Fe2CoNi3B6 in Amm2, Cu substituting for Ni (site 2 of 2), 1 in 6 by PET-OMat-S (machine-learned potential) → substitutional energy 1.22 eV
SC16 gallium(III) arsenide(110) slab, 9.7 Å film by WC (remark: doubtful: it includes the strain energy of another functional's geometry) → surface energy per unit area 0.73 J/m^2 [experiment: GaAs (F-43m): surface energy 0.73 J/m² (single crystal, (110) face, indentation bend fracture)]
chromium difluoride(001) slab in P21/c, 7.1 Å film by PBE → magnetic moment 1.33 μ_B/atom
LiLaTiO4 in P4/nmm, (100) surface, 9.4 Å film by HSE06+D3(BJ)-ATM → calculated E_g^dir 3.886 eV
α-trisilicon tetranitride, Ga-for-Si substitution (site 2 of 2), 1 in 12 by LDA (remark: doubtful) → net spin magnetic moment per cell 0.438 μB, maximum spin magnetic moment on a single atom 0.065 μB
quartz (silicon dioxide) in P3121, (10-10) surface plane, 5.7 Å film by LDA → ionization energy 8.58 eV [experiment: SiO2 (amorphous): ionisation energy 9.4 eV]
TaWO3 in Cm by PBEsol → mass density 12.39 g/cm3, average nearest-neighbor distance ⟨d_NN⟩ 2.062 Å, length of lattice vector a 11.81 Å, unit cell dimension b 2.779 Å, c 7.433 Å, conventional unit-cell parameter β 114.9 deg
W2Ti(100) slab in Fmmm, 4.7 Å film by PET-MAD-S 1.6 (machine-learned potential) → surface energy per unit area 3.52 J/m^2
Li3PS2Se2(100) slab in P-421m, 6.2 Å film by LDA → E_vac − E_CBM 3.41 eV
BaCuTeF in P4/nmm, (100) surface, 4.3 Å film by LDA → ionization energy 3.68 eV
In2Ga2AlAs5 in R3m, (11-20) surface, 8.4 Å film by LDA (remark: doubtful: it includes the strain energy of another functional's geometry) → surface energy per unit area 0.70 J/m^2
ordered Hf0.8Zr0.2Se2 in C2/m, isolated sheet, 1 layer by r2SCAN+D3(BJ) → E_vac − E_CBM 5.00 eV
Ga4Cu3Ba in P4/mmm, neutral native Ba interstitial, 32-atom cell, from the pure elements by PBEsol (remark: doubtful: it includes the strain energy of another functional's geometry) → formation energy -0.60 eV
Ca2MgCdF8 in Pmm2 by PET-MAD-S 1.6+D3(BJ) (machine-learned potential) → formation energy from the elements -3.70 eV atom⁻¹
ordered W0.5Mo0.5O3 in Pm, isolated sheet, 1 layer by PBE0@PBE → calculated VBM–CBM gap 3.47 eV
GaLaTe3 in P3m1 by PBE+D3(BJ) (remark: doubtful) → m_e* 0.78 mₑ
AlGaIn2P4 in Cm by r2SCAN+D4 → formation energy from the elements -0.48 eV atom⁻¹
AlGa2Sb3(11-20) slab in P3m1, 6.6 Å film by r²SCAN → surface energy per unit area 0.62 J/m^2
ReMoSe4 in Cm, isolated sheet, 1 layer by PBE+D3(BJ) → formation energy from the elements -0.29 eV atom⁻¹
PdTiSi in F-43m by PBEsol → length of lattice vector a 5.811 Å, mass density 6.173 g/cm3, average nearest-neighbor distance ⟨d_NN⟩ 2.516 Å, closest atom–atom distance 2.516 Å
Sn2GeSiC2N8 in Pm by LDA (remark: doubtful: the cell and its end members may not have kept one structure) → ΔH_mix relative to Sn2GeSi3N8 (Pm) and Sn2GeC3N8 (Pm) 17.76 meV/atom
NbVO4 in I41md, (110) surface, 4.7 Å film by PBEsol → magnetic moment 0.33 μ_B/atom
ScTlS2 in P63/mmc, (11-20) surface, 7.6 Å film by r²SCAN → E_vac − E_CBM 2.81 eV
C54 TiGe2 in Fddd by PBE → formation energy from the elements -0.43 eV atom⁻¹